DFT results

compound  symmetry  theory  theoretical band-gap energy [eV]
Na3ClI2  Imm2  TASK  6.89